DFT results

r2SCAN+rVV10 run on a-SiO2 with 4.1 Si-CH3 groups/nm², etch step (*O)2Si(CH3)2 + HCl(g) → (*O)2SiCl(CH3) + CH4(g) (HCl replacing CH3), cleavage of the 1.84 Å bond of the Si initially coordinated by O at 1.64 and 1.65 Å and C at 1.84 and 1.85 Å, cell area 1.45 nm² (remark: this method missed its lab check on barriers; may include the release of crowding strain; one patch of a glass that a learned potential made; one site of one small amorphous model) finished: E_a (from the adsorbed state) = 1.79 eV, transition-state energy minus the sum of the isolated reactant energies = 1.47 eV, backward activation energy E_a,b (adsorbed products as reference) = 2.99 eV
RPBE//r2SCAN+rVV10 run on Si(111) slab whose topmost Si atoms each carry one H, reaction Si-H* + SiCl4 → Si-SiCl3* + HCl (ligand exchange on a hydrogen-ended surface), periodic cell with a 1.15 nm² cross section (remark: not checked against measurements) finished: activation energy E_a measured from the adsorbed state = 3.12 eV, energy of the activated complex with the isolated reactants taken as zero = 3.27 eV, reverse energy barrier from the product state before desorption = 2.22 eV, overall activation energy (maximum energy increase from any state to any later state, including desorption) = 3.27 eV